Calculated properties

We ran GGA-PBE on AgCuAuSn intermetallic [F$\bar{4}$3m] and found that its mean atomic volume is 18 Å^3/atom. We ran PET-MAD-S 1.6 (machine-learned potential) on WTiCB [R3m] and found that its lowest zone-center optical phonon frequency (negative if imaginary) is 142.2 1/cm.